Formula, Case, Theory, Remark, Mean optical permittivity
"monoclinic HfO2 (P21/c) alloyed with Sc and Mo at 6.25% and 3.12% of the metal sites, respectively", "σ = 0, single SQS configuration, Hf29Sc2MoO64", DFT (r2SCAN), not checked against measurements, 4.68
12.5 cat.% La-doped tetragonal (P42/nmc) HfO2 with charge-compensating vacancies on 3.12% of the oxygen sites and the dopants filling consecutive cation planes perpendicular to the c axis of the polar phase, "Hf28La4O62 periodic cell, no epitaxial constraint, relaxed lattice", DFT-LDA, "not checked against measurements; the tetragonal cell is distorted, and is tetragonal only on average; the cell is held, and may deform if free", 5.12
"monoclinic Hf0.5Zr0.5O2 (P21/c) alloyed with Ga and P at 3.12% and 3.12% of the metal sites, respectively", "σ = 0, single SQS configuration, Hf15Zr15GaPO64", hybrid DFT (HSE06), not checked against measurements, 4.31
ZrO2:Tb (18.8 cat%) in the monoclinic P21/c phase with compensating V_O on 4.69% of sites, "σ = 0, single SQS configuration, Zr26Tb6O61", r²SCAN+rVV10, not checked against measurements, 4.66
HfO2:Tm (6.25 cat%) in the monoclinic P21/c phase with compensating V_O on 1.56% of sites, "σ = 0, single SQS configuration, Hf30Tm2O63", r²SCAN+rVV10, not checked against measurements, 4.52
"P42/nmc tetragonal ZrO2, Al on 12.5% of cation sites, compensating O vacancies on 3.12% of O sites", "polar-phase (111) in-plane lattice, ε∥ = +2%, this phase in its lowest-energy epitaxial orientation, single quasirandom Zr28Al4O62 supercell", r²SCAN+rVV10, "not checked against measurements; the tetragonal cell is distorted, and is tetragonal only on average", 4.79
polar orthorhombic (Pca21) ZrO2 with V on 6.25% of the cation sites and N on 3.12% of the anion sites, "stress-free, one quasi-random Zr30V2O62N2 cell", r²SCAN+rVV10, not checked against measurements, 5.24
"monoclinic Hf0.5Zr0.5O2 (P21/c) alloyed with Al and Mo at 12.5% and 6.25% of the metal sites, respectively", "σ = 0, single SQS configuration, Hf13Zr13Al4Mo2O64", DFT (r2SCAN), not checked against measurements, 4.73
tetragonal (P42/nmc) HfO2 with Y on 6.25% of the cation sites and H on 3.12% of the anion sites, "stress-free, one quasi-random Hf30Y2O62H2 cell", DFT-LDA, not checked against measurements, 5.21
"tetragonal ZrO2:Mg,Nb (P42/nmc, 6.25% Mg and 12.5% Nb relative to all cations)", "σ = 0, single SQS configuration, Zr26Nb4Mg2O64", DFT-LDA, not checked against measurements, 5.68
scandium and hydrogen co-doped monoclinic Hf0.5Zr0.5O2 (P21/c) with cation-site and anion-site dopant fractions of 6.25% and 3.12% respectively, "σ = 0, single SQS configuration, Hf15Zr15Sc2O62H2", DFT (PBEsol), not checked against measurements, 5.12
polar orthorhombic (Pca21) Hf0.5Zr0.5O2 with Ba on 6.25% of the cation sites and Nb on 12.5% of the cation sites, "stress-free, one quasi-random Hf13Zr13Nb4Ba2O64 cell", hybrid DFT (HSE06), not checked against measurements, 4.69
"P42/nmc tetragonal Hf0.25Zr0.75O2, Ba on 3.12% of cation sites, compensating O vacancies on 1.56% of O sites", "σ = 0, single SQS configuration, Zr24Hf7BaO63", r²SCAN+rVV10, "not checked against measurements; the tetragonal cell is distorted, and is tetragonal only on average", 4.99
"tetragonal HfO2:Sr,W (P42/nmc, 6.25% Sr and 6.25% W relative to all cations)", "σ = 0, single SQS configuration, Hf28Sr2W2O64", DFT-LDA, "not checked against measurements; the tetragonal cell is distorted, and is tetragonal only on average", 5.23
"vacancy-compensated P21/c ZrO2 with 6.25 cation% Al and 1.56% of the O sites empty (dopants filling adjacent cation layers in sequence, layer normal along c of the polar phase)", "Zr30Al2O63 periodic cell, no epitaxial constraint, relaxed lattice", r²SCAN+rVV10, not checked against measurements, 4.75
aluminum and hydrogen co-doped monoclinic ZrO2 (P21/c) with cation-site and anion-site dopant fractions of 3.12% and 1.56% respectively, "σ = 0, single SQS configuration, Zr31AlO63H", DFT-LDA, not checked against measurements, 5.25